{"formula": "F₈LaSr₂", "sg": "Immm", "xc": "DFT-HSE06", "theoretical E_gap [eV]": 0.00}
{"formula": "In6TeSeF14", "sg": "Cm", "xc": "rev-vdW-DF2", "theoretical E_gap [eV]": 2.04}
{"formula": "CNb₂STe", "sg": "P3m1", "xc": "HSE06+D3(BJ)", "theoretical E_gap [eV]": 0.00}
{"formula": "AlLiP₂S₆", "sg": "C2/c", "xc": "mBEEF", "theoretical E_gap [eV]": 3.35}
{"formula": "IrPtTe6", "sg": "R-3", "xc": "DFT-HSE06", "theoretical E_gap [eV]": 0.00}
{"formula": "Ti2Pd2Ag", "case": "(100) film, about 15 Å thick (on the ordered crystal's own axes)", "xc": "HISS", "theoretical E_gap [eV]": 0.00}
{"formula": "Hf4Ni7PdSn4", "sg": "P-43m", "xc": "HISS", "theoretical E_gap [eV]": 0.00}
{"formula": "CrHf₂N₄Zr", "sg": "Pmmm", "xc": "r²SCAN+rVV10", "theoretical E_gap [eV]": 0.00}
{"formula": "Ru3Ga2Al", "case": "(010) film, about 13 Å thick ({110} on the underlying cubic axes), with Si for the outermost Ga", "xc": "DFT-HSE06", "theoretical E_gap [eV]": 0.00}
{"formula": "HfMgNi", "sg": "P-62m", "xc": "DFT-HSE06", "theoretical E_gap [eV]": 0.00}
{"formula": "C₂GeSi", "sg": "Pmn2₁", "xc": "DFT-r2SCAN", "theoretical E_gap [eV]": 2.30}
{"formula": "FeRh2Ge", "case": "(100) film, about 8 Å thick (on the ordered crystal's own axes), with Co for the outermost Fe", "xc": "HSE12", "theoretical E_gap [eV]": 0.00}
{"formula": "(100) Mg₅Sc₄ surface", "sg": "I4/mmm", "case": "d_slab = 9.4 Å", "xc": "DFT-HSE06", "theoretical E_gap [eV]": 0.00}
{"formula": "V5Pt4Ni", "sg": "P4/mmm", "case": "(101) surface, 7.9 Å film", "xc": "DFT-HSE06", "theoretical E_gap [eV]": 0.00}
{"formula": "AsMgNi₆P₃", "sg": "Amm2", "xc": "DFT-PBEsol", "theoretical E_gap [eV]": 0.00}
{"formula": "CuMnS₆Sn₂", "sg": "Pm", "xc": "DFT-HSE06", "theoretical E_gap [eV]": 0.00}
{"formula": "Y2Se2Te", "sg": "Immm", "xc": "DFT-HSE06", "theoretical E_gap [eV]": 2.21}
{"formula": "Cs₂Po₅", "sg": "C2/m", "xc": "HSEsol", "theoretical E_gap [eV]": 0.00}
{"formula": "Ca2NiSi3", "sg": "P-62m", "xc": "DFT-r2SCAN", "theoretical E_gap [eV]": 0.00}
{"formula": "(100) Co₂Fe₈Si surface", "sg": "C2/m", "case": "d_slab = 13.7 Å", "xc": "DFT (LDA)", "theoretical E_gap [eV]": 0.00}
{"formula": "(001) Ru₂V₅ surface", "sg": "C2/m", "case": "d_slab = 13.1 Å", "xc": "DFT-PBEsol", "theoretical E_gap [eV]": 0.00}
{"formula": "C₂Ge₃Si₃", "sg": "Pm", "xc": "GFN1-xTB (tight binding)", "theoretical E_gap [eV]": 0.00}
{"formula": "FeMn₄Ni₅", "sg": "C2/m", "xc": "PBEsol+DMFT", "theoretical E_gap [eV]": 0.00}
{"formula": "AlAsSiS", "sg": "P3m1", "xc": "evGW0@r²SCAN", "theoretical E_gap [eV]": 2.22}